With r²SCAN, we obtain for a (110) slab of NaBeB$_3$O$_6$ (Pna2$_1$) (O termination above Na, from the bulk band edges) an E$_{vac}$ − E$_{CBM}$ of 1.78 eV.

Calculations on the (010) surface of NaLa2IrO6 (P21/c) (ending in O over O and La, from the bulk band edges) with HSE06 yield an E$_{vac}$ − E$_{CBM}$ of 3.80 eV.

Calculations on the (101) surface of BaLaCuS3 (Pnma) (ending in Cu over S and S, from the bulk band edges) with r²SCAN yield an E$_{vac}$ − E$_{CBM}$ of 3.22 eV.

With HSE06, we obtain for a (10$\bar{1}$0) slab of strontium zinc fluoride Sr$_4$Zn$_3$F$_{14}$ (P$\bar{6}$2m) (F termination above Sr$_2$ZnF$_4$, from the bulk band edges) an E$_{vac}$ − E$_{CBM}$ of 1.43 eV.

With r²SCAN, we obtain for a (11$\bar{2}$) slab of lanthanum iridium oxide La$_5$Ir$_2$O$_{12}$ (C2/m) (O termination above IrO$_4$, from the bulk band edges) an E$_{vac}$ − E$_{CBM}$ of 3.93 eV.

Calculations on the (105) surface of Ag3InGa2Se6 (I-4) (ending in AgSe over Ag, from the bulk band edges) with r2SCAN+rVV10 yield an E$_{vac}$ − E$_{CBM}$ of 4.90 eV.

Calculations on the (001) surface of Ba(AsF6)2 (P1) (ending in F over F, F and As, from the bulk band edges) with r2SCAN+rVV10 yield an E$_{vac}$ − E$_{CBM}$ of 4.79 eV.

Calculations on the (110) surface of CaSeO4 (Cmce) (ending in O over O and CaSe, from the bulk band edges) with r²SCAN yield an E$_{vac}$ − E$_{CBM}$ of 3.75 eV.

With HSE06, we obtain for a (001) slab of barium hafnium sulfide Ba$_2$HfS$_4$ (I4/mmm) (S termination above Ba, from the bulk band edges) an E$_{vac}$ − E$_{CBM}$ of 3.30 eV.

With r²SCAN, we obtain for a (110) slab of copper zinc tin sulfide (I$\bar{4}$) (S termination above CuZn, from the bulk band edges) an E$_{vac}$ − E$_{CBM}$ of 5.21 eV.

With r²SCAN, we obtain for a (01$\bar{1}$2) slab of barium titanium ruthenium oxide Ba$_4$TiRu$_3$O$_{12}$ (R$\bar{3}$m) (BaO termination above BaO$_2$, from the bulk band edges) an E$_{vac}$ − E$_{CBM}$ of 2.54 eV.

Calculations on a (11$\bar{2}$0) slab of magnesium tungsten oxide Mg$_3$WO$_6$ (R$\bar{3}$) (half a plane of Mg termination above O, from the bulk band edges) with r²SCAN yield an E$_{vac}$ − E$_{CBM}$ of 1.96 eV.

Calculations on a (001) slab of strontium nickel tungstate (I4/m) (Sr$_2$O$_2$ termination above NiWO$_4$, from the bulk band edges) with r2SCAN+U yield an E$_{vac}$ − E$_{CBM}$ of 0.93 eV.

Calculations on the (10-10) surface of CaZnOS (P63mc) (ending in half a plane of Zn2O2 over CaS, from the bulk band edges) with HSE06 yield an E$_{vac}$ − E$_{CBM}$ of 1.91 eV.

Calculations on a (012) slab of monoclinic strontium metaniobate (2 O termination above SrO$_2$, from the bulk band edges) with HSE06 yield an E$_{vac}$ − E$_{CBM}$ of 2.72 eV.

With r2SCAN+rVV10, we obtain for Cl6 Cs2 Ir1 (110) (Fm-3m, cubic) (terminated by 2 Cl over Cs2IrCl2, from the bulk band edges) an E$_{vac}$ − E$_{CBM}$ of 6.12 eV.